crystal & symmetry & functional & formation energy [eV/atom] \\
\hline
monoclinic CdSbBr & P2$_{1}$/m & rev-vdW-DF2 & -0.40 \\